First-principles data

Mg4Pd6BiSb (C2/m) / GAM / V/N 17.9 Å³/atom